{"formula": "tetragonal Fe₂CoRhN", "sg": "#123", "case": "1/1 superlattice", "xc": "PBEsol", "net magnetization [μB per atom]": 1.43}
{"formula": "orthorhombic CoRhNi₂Cu₂", "sg": "#25", "case": "2/2 superlattice", "xc": "PBEsol", "net magnetization [μB per atom]": 0.58}
{"formula": "orthorhombic MnCrN₂F₂", "sg": "#65", "case": "1/1 superlattice", "xc": "PBEsol+U", "net magnetization [μB per atom]": 0.83}
{"formula": "orthorhombic PdCoSi₂", "sg": "#59", "xc": "LDA", "net magnetization [μB per atom]": 0.07}
{"formula": "VS2", "case": "sheet", "xc": "r²SCAN", "net magnetization [μB per atom]": 0.33}
{"formula": "monoclinic AlVSe₂S₂", "sg": "#6", "case": "1/1 superlattice", "xc": "r²SCAN", "net magnetization [μB per atom]": 0.08}
{"formula": "trigonal In₂MnAlO₆", "sg": "#164", "case": "2/2 superlattice", "xc": "r²SCAN", "net magnetization [μB per atom]": 0.40}
{"formula": "tetragonal Ba₂TiRuO₆", "sg": "#123", "xc": "PBE", "remark": "doubtful: the k-mesh, or the interpolation on it, may be too coarse", "net magnetization [μB per atom]": 0.10}
{"formula": "tetragonal La₂MnCoGe₂", "sg": "#115", "xc": "BLYP", "remark": "doubtful", "net magnetization [μB per atom]": 0.24}
{"formula": "cubic VCo₂Sn", "sg": "#225", "xc": "LDA", "net magnetization [μB per atom]": 0.63, "measured": "saturation moment per atom 0.302 μB (L2_1 Heusler)"}
{"formula": "tetragonal Ru₂Co₃Ni₃", "sg": "#115", "xc": "PBEsol", "net magnetization [μB per atom]": 1.10}
{"formula": "trigonal IrNiCu₂", "sg": "#156", "xc": "r²SCAN", "net magnetization [μB per atom]": 0.27}
{"formula": "tetragonal NiPtFe₂", "sg": "#123", "case": "2/2 superlattice", "xc": "LDA (VWN)", "net magnetization [μB per atom]": 1.62}
{"formula": "monoclinic FeRuSiP", "sg": "#6", "case": "1/1 superlattice", "xc": "r²SCAN", "net magnetization [μB per atom]": 0.22}
{"formula": "NiBr₂", "case": "freestanding sheet, 2L, θ = 0°, Br aligned over a deeper Br atom", "xc": "PBE+D3(BJ)", "net magnetization [μB per atom]": 0.67}
{"formula": "rutile VO₂", "xc": "PBE", "net magnetization [μB per atom]": 0.33}
{"formula": "hexagonal CsVI₃", "sg": "#194", "xc": "PBEsol", "net magnetization [μB per atom]": 0.60}
{"formula": "tetragonal Mn₂NiCuBi₂", "sg": "#115", "xc": "SCAN", "net magnetization [μB per atom]": 1.50}
{"formula": "trigonal PtNi₂Cu", "sg": "#156", "xc": "PBE", "net magnetization [μB per atom]": 0.34}
{"formula": "monoclinic Fe₂MnNiB₄", "sg": "#6", "case": "1/1 superlattice", "xc": "PBEsol", "net magnetization [μB per atom]": 0.40}
{"formula": "orthorhombic FeWSi₂", "sg": "#38", "xc": "PBE", "net magnetization [μB per atom]": 0.25}
{"formula": "trigonal MoVS₂TeSe", "sg": "#156", "case": "2/2 superlattice", "xc": "PBE+D3(BJ)", "net magnetization [μB per atom]": 0.13}
{"formula": "CoI2", "case": "sheet", "xc": "r²SCAN", "net magnetization [μB per atom]": 1.00}
{"formula": "tetragonal FeW", "sg": "#129", "case": "2/2 superlattice", "xc": "RPBE", "remark": "not the ground state", "net magnetization [μB per atom]": 0.83}